At the optB88-vdW level, ZnSn3O4 (space group I4mm) shows a volume of 18.4 Å³ per atom.
According to DFT (PBE), FePtPdNi (space group Cmmm) has a net moment of 1.06 μB per atom.
At the MACE-MPA-0+D3(BJ) (machine-learned potential) level, CuPt-type GaInP2 shows a lowest optical phonon at the zone centre (negative if imaginary) of 65.68 cm⁻¹.
At the PET-OMAD-S (machine-learned potential) level, zirconium tungsten nitride (ZrWN) (space group P4/nmm, no. 129) shows a lowest optical phonon at the zone centre (negative if imaginary) of 55.28 cm⁻¹.
At the DFT (PBE) level, AgAl (space group P-6m2) (+2.4% biaxial strain in the (0001) plane, other dimensions held) shows a density of states within about 0.2 eV of the Fermi level of 0.272 states/eV per atom, a mean Fermi velocity of 9.903 10⁵ m/s, an energy relative to the unstrained cell of 11.84 meV/atom and a mean in-plane stress, positive in tension of 4.199 GPa.
At the MACE-MPA-0 (machine-learned potential) level, ScLuAl2O6 (space group I-42m) shows a volume of 9.7 Å³ per atom.
According to SCAN, MgZnSe2 (space group P3m1) has a mean electron mass of 0.16 electron masses.
At the DFT (PBE) level, hafnium zirconium titanium oxide (HfZr2TiO8) (space group I-42m, no. 121) (uniaxial strain ∥ [001]: +1.6%) shows a hole mass (harmonic mean over directions) of 1.719 m_e, an energy relative to the unstrained cell of 2.012 meV/atom and a uniaxial stress, positive in tension of 3.687 GPa.